Crystal & Space group & System & Method & net magnetization [μB per atom] \\
\hline
Zr₄Co₃As₆P₂ & #115 & - & DFT (PBE) & 0.1 \\
GeCu₃O₄ & #7 & - & DFT (PBEsol) & 0.1 \\
FePd₆Ni₂ & #69 & ε_biax = -1.2% in the (001) plane & r2SCAN meta-GGA & 0.8 \\
Ir₂CoAl₃ & #123 & - & HSE06 hybrid DFT & 0.1 \\
Fe2Pt2PdNi & P4mm & - & BLYP & 1.2 \\
CrRh₂S₄ & #227 & - & DFT-LDA & 0.0 \\
Mn₃Pt & #115 & [100] axis strained uniaxially by +0.8% & DFT (PBEsol) & 0.0 \\
GdOH & #166 & under biaxial strain of +3% in the (0001) plane, other dimensions fixed & mTASK & 2.3 \\